Computed values

crystal	space group	theory	result	expt.
Er2NiSb2	P4/nmm	DFT-r2SCAN	volume 24 Å³/atom	-
Rb4LiAgO4	C2/m	DFT-HSE06	computed least direct gap 3.00 eV	-
Lu2CCl2	P-3m1	DFT-HSE06	volume 23 Å³/atom	-
MoP3S2	P-3m1	r2SCAN+rVV10	static dielectric constant 11	-
U2AsP	R-3m	DFT-PBEsol	energy to lift an f electron into the empty bands, in the Hubbard-I limit 3.7 eV	-
IrTeBr	F-43m	r2SCAN+rVV10	density 8.20 g/cm³; cohesive energy 4.15 eV/atom	-
GdAlO3 perovskite	Pnma	DFT-r2SCAN	largest atomic moment 6.86 μB; magnetisation 0.00 T; lead of parallel spins over the best other order -2 meV per magnetic atom	ordered moment 6.1 μB (for Gd, below 0.83 of the Néel temperature, neutron diffraction)
NiFe3O6	Cm	r2SCAN+U	density 4.91 g/cm³; energy above competing phases 119 meV/atom	-